First-principles data

Y2CuScTe5 in Cmc21 by r2SCAN+rVV10 -> formation energy -1.30 eV/atom
orthorhombic PuCrCsO6 in Imma by r2SCAN+U -> formation energy -2.18 eV/atom
SrLaPt in P4/mmm by r2SCAN meta-GGA -> formation energy -0.84 eV/atom
triclinic FrCuS2O8 in P-1 by r2SCAN meta-GGA -> formation energy -1.39 eV/atom
orthorhombic InNi2Pr in Pmma by r2SCAN meta-GGA -> formation energy -0.41 eV/atom
hexagonal PtTh2P2 in P63/mmc by r2SCAN meta-GGA -> formation energy -1.62 eV/atom
ScNiZn in Cmcm by r2SCAN meta-GGA -> formation energy -0.48 eV/atom
tetragonal Rh6VHf in P4/mmm by r2SCAN meta-GGA -> formation energy -0.59 eV/atom
monoclinic C2H6ClCuN7 in P21/c by r2SCAN+rVV10 -> formation energy 0.07 eV/atom
Ba3BiN in Pm-3m by r2SCAN+rVV10 -> formation energy -1.02 eV/atom
Ba3ZnGa3 in C2/m by r2SCAN meta-GGA -> formation energy -0.40 eV/atom
monoclinic Y6Ge2SbSe3 in C2/m by r2SCAN+rVV10 -> formation energy -1.69 eV/atom
tetragonal CuIrLa2 in P4/mmm by r2SCAN meta-GGA -> formation energy -0.41 eV/atom
monoclinic BiSn4Co in C2/c by r2SCAN meta-GGA -> formation energy 0.20 eV/atom
KMnF3 in Pnma by r2SCAN+U -> formation energy -3.04 eV/atom
hexagonal AlInTi4C2 in P-6m2 by r2SCAN meta-GGA -> formation energy -0.79 eV/atom
hexagonal FeHf6P2 in P-62m by r2SCAN meta-GGA -> formation energy -0.71 eV/atom
NbMnGe in P-62m by r2SCAN meta-GGA -> formation energy -0.43 eV/atom
rhombohedral Zn7Zr2 in R-3m by r2SCAN meta-GGA -> formation energy -0.27 eV/atom
Ce5CmN6 in C2/m by r2SCAN meta-GGA -> formation energy -1.68 eV/atom
CsCoRuP2 in I-4m2 by r2SCAN meta-GGA -> formation energy -0.67 eV/atom
triclinic C8H21NO3Se in P-1 by r2SCAN+rVV10 -> formation energy -0.29 eV/atom
orthorhombic TlK2F5 in Pnma by r2SCAN meta-GGA -> formation energy -2.60 eV/atom
orthorhombic C5H5NOS in Pna21 by r2SCAN+rVV10 -> formation energy -0.12 eV/atom
LaY5As6 in C2/m by r2SCAN+rVV10 -> formation energy -1.82 eV/atom
ScZnGaSi in Pmmm by r2SCAN meta-GGA -> formation energy -0.40 eV/atom
hexagonal IrMgAs in P-62m by r2SCAN meta-GGA -> formation energy -0.48 eV/atom
monoclinic NpInBr4 in C2/c by r2SCAN+U -> formation energy -1.53 eV/atom
NiCo2Te6 in P-31m by r2SCAN+rVV10 -> formation energy -0.21 eV/atom
HfTiAs2 in P-3m1 by r2SCAN meta-GGA -> formation energy -1.10 eV/atom
tetragonal ZnRhNiZr in I-4m2 by r2SCAN meta-GGA -> formation energy -0.59 eV/atom
LaCo2Ga2B in P4/mmm by r2SCAN meta-GGA -> formation energy -0.42 eV/atom